Calculated properties

crystal, space group, system, theory, remark, result
VCu, P4/mmm, at the lattice parameters of VPt, WC, -, N(E) within ~0.2 eV of EF 1.380 states/eV per atom; Fermi-surface average of vF 3.086 10⁵ m/s
ZrTiNbN3, P3m1, -, revTPSS, -, N(E) within ~0.2 eV of EF 0.403 states/eV per atom
NbMo4, R-3m, -, r2SCAN, -, N(E) within ~0.2 eV of EF 0.483 states/eV per atom
VCuGa2, P4/mmm, -, PBEsol, -, N(E) within ~0.2 eV of EF 0.352 states/eV per atom; Fermi-surface average of vF 4.218 10⁵ m/s; Hill shear modulus 81.62 GPa; Hill-averaged Young's modulus 207.6 GPa; stiffness matrix element C11 245.2 GPa; stiffness matrix element C12 100.5 GPa
Rh2Pd3, I4/mmm, -, WC, -, N(E) within ~0.2 eV of EF 1.874 states/eV per atom
SrMg2PtCd, I4mm, at the lattice parameters of SrMg2PtIn, HSE06, -, N(E) within ~0.2 eV of EF 0.439 states/eV per atom
D022 VAl3, I4/mmm, -, AM05, -, N(E) within ~0.2 eV of EF 0.254 states/eV per atom; Fermi-surface average of vF 2.002 10⁵ m/s
Cu2ZrBi2, P-3m1, -, HSE06, -, N(E) within ~0.2 eV of EF 0.290 states/eV per atom
TiRhAl6, P4/mmm, -, optB88-vdW, -, N(E) within ~0.2 eV of EF 0.276 states/eV per atom
Zr2MoRh, P4/mmm, -, PBEsol, -, N(E) within ~0.2 eV of EF 0.864 states/eV per atom; Fermi-surface average of vF 3.295 10⁵ m/s; Hill shear modulus 50.02 GPa; Hill-averaged Young's modulus 136.8 GPa; stiffness matrix element C11 228.3 GPa; stiffness matrix element C12 176.6 GPa
NbMoSi4, C2/m, -, r2SCAN, -, N(E) within ~0.2 eV of EF 0.266 states/eV per atom
WMoRhCu, Pmmm, at the lattice parameters of WMoRhPt, LDA, -, N(E) within ~0.2 eV of EF 0.983 states/eV per atom; Fermi-surface average of vF 3.518 10⁵ m/s
gamma'-MoC, -, pressure: 4 GPa, r2SCAN, -, N(E) within ~0.2 eV of EF 0.331 states/eV per atom
WC-type RuB, -, "(10-10) biaxial strain, ε = -1%", WC, -, N(E) within ~0.2 eV of EF 0.287 states/eV per atom; Fermi-surface average of vF 6.484 10⁵ m/s
SrPdSb, P-6m2, +2% uniaxial strain along [1-100], LDA, -, N(E) within ~0.2 eV of EF 0.507 states/eV per atom; Fermi-surface average of vF 5.784 10⁵ m/s; energy difference ΔE with respect to the unstrained lattice 3.105 meV per atom; longitudinal stress in uniaxial tension (+) or compression (−) 1.864 GPa
ScGe2, Cmcm, "(001) biaxial strain, ε = +2%", PBEsol, -, N(E) within ~0.2 eV of EF 0.417 states/eV per atom; energy difference ΔE with respect to the unstrained lattice 7.086 meV per atom; mean in-plane normal stress in the tension-positive convention 2.982 GPa
LaIrPt, Imma, at the lattice parameters of LaIrNi, MS-B86bl, -, N(E) within ~0.2 eV of EF 0.597 states/eV per atom
TiFeCuIn, F-43m, -, LDA, not the ground state, N(E) within ~0.2 eV of EF 0.842 states/eV per atom; Fermi-surface average of vF 2.870 10⁵ m/s; spin polarisation of the electronic states near the Fermi level -0.62 %; largest single-site spin moment (m_max) 1.048 Bohr magnetons
TcAgF6, R-3, -, LDA, -, N(E) within ~0.2 eV of EF 1.723 states/eV per atom
MoSi2-type AlAu2, -, -, HSE06, -, N(E) within ~0.2 eV of EF 0.208 states/eV per atom; Fermi-surface average of vF 13.04 10⁵ m/s
Ga3BP3Sb, P3m1, -, HSE06, -, N(E) within ~0.2 eV of EF 0.110 states/eV per atom; Hill shear modulus 35.49 GPa; Hill-averaged Young's modulus 93.02 GPa; stiffness matrix element C11 119.4 GPa; stiffness matrix element C12 65.12 GPa; stiffness matrix element C13 40.87 GPa
ZrVBi, I4/mmm, -, MGGAC, -, N(E) within ~0.2 eV of EF 0.484 states/eV per atom; spin polarisation of the electronic states near the Fermi level -43.60 %; largest single-site spin moment (m_max) 0.979 Bohr magnetons
Ti2NbCu, Fm-3m, -, HISS+SOC, -, N(E) within ~0.2 eV of EF 0.755 states/eV per atom; Fermi-surface average of vF 3.316 10⁵ m/s
CaGeN, P4/nmm, -, mTASK, -, N(E) within ~0.2 eV of EF 0.153 states/eV per atom
NiIn2, Fm-3m, +2% biaxial strain in the (001) plane, r2SCAN+rVV10, -, N(E) within ~0.2 eV of EF 0.434 states/eV per atom; Fermi-surface average of vF 9.876 10⁵ m/s; energy difference ΔE with respect to the unstrained lattice 8.076 meV per atom; mean in-plane normal stress in the tension-positive convention 3.231 GPa
VNb2, Cmmm, -, HSE06, -, N(E) within ~0.2 eV of EF 1.213 states/eV per atom
TiNbAl4, F-43m, -, TM, -, N(E) within ~0.2 eV of EF 0.473 states/eV per atom
Hf3CN2, Immm, on the lattice of Ti3CN2, LDA, -, N(E) within ~0.2 eV of EF 0.219 states/eV per atom
Cu3VS4, P-43m, -, PBEsol, -, N(E) within ~0.2 eV of EF 0.215 states/eV per atom; Hill shear modulus 18.69 GPa; Hill-averaged Young's modulus 52.65 GPa; stiffness matrix element C11 115.8 GPa; stiffness matrix element C12 85.69 GPa; stiffness matrix element C44 21.60 GPa
α-Sn, Fd-3m, -, WC, -, N(E) within ~0.2 eV of EF 0.080 states/eV per atom
V2W2CN3, Pmm2, -, PBEsol, -, N(E) within ~0.2 eV of EF 0.291 states/eV per atom; Hill shear modulus 246.1 GPa; Hill-averaged Young's modulus 603.8 GPa; Poisson's ratio (Hill) 0.227; longitudinal sound velocity vl (polycrystalline) 7.745 km s⁻¹; polycrystalline transverse sound velocity 4.604 km s⁻¹
ZnGePAs, R3m, pressure: 4 GPa, optB86b-vdW, -, N(E) within ~0.2 eV of EF 0.070 states/eV per atom